We ran LAK on Pb2SnSiO8 [C2/m] (remark: doubtful: it includes the strain energy of another functional's geometry) and found that its energy of formation is -1.6 eV per atom.
When Ag2BaGe2 [I4/mmm] is calculated with optB86b-vdW, the energy of formation is -0.4 eV per atom.
We ran r2SCAN+D3(BJ) on Ga3AlSe4F4 [P3m1] and found that its energy of formation is -1.7 eV per atom.
When SnAlS2 [I4/mcm] is calculated with r2SCAN meta-GGA, the energy of formation is -0.8 eV per atom.